First-principles data

With LAK on r2SCAN geometries, we obtain for an O atom (bonded to 2 In and 1 Zn; 3.66 Å from the defect) at an O vacancy with two H 4.1 and 4.2 Å away (charge 0; as two H on metals; the missing O was bonded to 4 In; the metals nearest to the vacant site are In at 2.3 Å, In at 2.6 Å, In at 2.6 Å, In at 2.8 Å and Zn at 3.0 Å) in amorphous In-Zn oxide (In:Zn = 1:2) (remark: such values missed their lab check; a learned potential made the glass) a ¹⁷O quadrupole coupling C_Q (eQV_zz/h) of 3.26 MHz.
With LAK on r2SCAN geometries, we obtain for an O atom (bonded to 1 Ga and 3 Zn; 2.89 Å from the defect) at interstitial H (charge -1; as H on metal; nearest metals Ga at 1.5 Å, Ga at 2.6 Å, Zn at 2.9 Å, Zn at 3.0 Å and Ga at 3.1 Å) in non-crystalline Ga-Zn oxide of metal composition Ga:Zn = 1:2 (remark: such values missed their lab check; a learned potential made the glass; usually not the lowest form at this charge; includes a lasting rearrangement of the glass) a ¹⁷O quadrupole coupling C_Q (eQV_zz/h) of 4.44 MHz.
Calculations on an O atom (bonded to 3 Ga; 3.66 Å from the defect) at an O vacancy (charge +2; the missing O was bonded to 3 Ga; nearest metals Ga at 2.2 Å, Ga at 2.3 Å, Ga at 2.4 Å, Ga at 2.9 Å and Ga at 3.3 Å) in non-crystalline Ga-Zn oxide of metal composition Ga:Zn = 5:1 with HSE06 on r2SCAN geometries (remark: such values missed their lab check; a learned potential made the glass) yield a ¹⁷O quadrupole coupling C_Q (eQV_zz/h) of 6.18 MHz.
Calculations on an O atom (bonded to 2 In and 1 Ga; 3.38 Å from the defect) at an O vacancy with one H 4.6 Å away (charge +1; as H on metal; the missing O was bonded to 1 In and 3 Zn; the metals nearest to the vacant site are Zn at 1.9 Å, Zn at 2.3 Å, In at 2.6 Å, Zn at 2.9 Å and Ga at 3.2 Å) in a-InGaZnO$_4$ cooled at a rate of 270 × 10¹² K/s with HSE06 on r2SCAN geometries (remark: such values missed their lab check; a learned potential made the glass; includes a lasting rearrangement of the glass) yield a ¹⁷O quadrupole coupling C_Q (eQV_zz/h) of 2.48 MHz.
With HSE06 on r2SCAN geometries, we obtain for an O atom (bonded to 3 Ga at 1.84 to 1.96 Å) (the higher in coupling of 2 such) in Ga$_2$O$_3$ in the amorphous state (defect-free quenched configuration #6) (remark: such values missed their lab check; a learned potential made the glass) a ¹⁷O quadrupole coupling C_Q (eQV_zz/h) of 6.18 MHz.
Calculations on an O atom (bonded to 1 In and 2 Ga at 1.85 to 2.12 Å) in amorphous InGaZnO_x (In/Ga/Zn molar ratio 1/4/1) (defect-free quenched configuration #3) with HSE06 on r2SCAN geometries (remark: such values missed their lab check; a learned potential made the glass) yield a ¹⁷O quadrupole coupling C_Q (eQV_zz/h) of 5.89 MHz.
With DFT (r2SCAN), we obtain for an O atom (bonded to 4 Zn; 3.38 Å from the defect) at an O vacancy holding one H (charge -1; as H on metal; the missing O was bonded to 4 Zn; nearest metals Zn at 1.6 Å, Zn at 1.8 Å, Zn at 1.8 Å, Zn at 2.5 Å and Zn at 3.4 Å) in non-crystalline Ga-Zn oxide of metal composition Ga:Zn = 1:5 (remark: such values missed their lab check; a learned potential made the glass; metals trap two of the electrons, and in HSE06 such forms are almost never as stable as charge +1) a ¹⁷O quadrupole coupling C_Q (eQV_zz/h) of -1.68 MHz and a quadrupolar asymmetry of 0.58.
Calculations on an O atom (bonded to 2 In and 1 Zn at 1.98 to 2.09 Å) in amorphous InGaZnO_x (In/Ga/Zn molar ratio 2/1/3) (defect-free quenched configuration #5) with DFT (r2SCAN) (remark: such values missed their lab check; a learned potential made the glass) yield a ¹⁷O quadrupole coupling C_Q (eQV_zz/h) of 4.98 MHz and a quadrupolar asymmetry of 0.49.